Simulation summary

- Ba4Zn6F19 [I23]: DFT (r2SCAN) EFG tensor eigenvalue Vzz for Ba 4.04 ×10²¹ V/m², electric field gradient asymmetry η at the barium nucleus 0.00, magnitude of e²qQ/h at the Ba site 23.1 MHz, max. NQR freq. (Ba) 11.5 MHz, EFG tensor eigenvalue Vzz for Zn 1.90 ×10²¹ V/m², electric field gradient asymmetry η at the zinc nucleus 0.46
- CrPSe2S2 [C2/m]: r2SCAN+rVV10 second-order elastic constant C44 11.7 GPa, second-order elastic constant C55 7.6 GPa, second-order elastic constant C66 47.5 GPa, second-order elastic constant C15 0.7 GPa, second-order elastic constant C25 3.2 GPa, second-order elastic constant C35 -1.3 GPa